DFT results

| compound | symmetry | system | method | computed bandgap [eV] | experiment |
|---|---|---|---|---|---|
| ordered Hf0.5Ti0.5O2 | Pmc21 | (100) biaxial strain, ε = +1.5% | PBEsol | 2.74 | Hf0.5Ti0.5O2 (orthorhombic, Pbcn): optical gap = 3.42 eV (film, as deposited, indirect allowed transition, XPS Hf:Ti 0.48:0.52, optical absorption) |
| BaZnSe2 | P3m1 | - | PBEsol+D3 | 0.71 | - |
| AgBiNCl | R3m | - | rev-vdW-DF2 | 0.73 | - |
| NbMo7N8 | P3m1 | uniaxial strain ε = -3% along [0001] | r2SCAN | 0.00 | - |